Simulation summary

We ran TASK on interstitial O near the interface of amorphous Al2O3 on bixbyite In2O3(001) (7.5 Å into the bixbyite In2O3 from interface 1, bonded to 1 In + 2 O at charge +2, bonded to 4 In at charge -2) (remark: one site in one model; shallow levels aren't counted; the defect moves or rebonds away from this site; its depth differs with its charge) and found that its most stable charge state for EF at the bixbyite In2O3 VBM is 1 e and its most stable charge state for EF at the bixbyite In2O3 CBM is -2 e.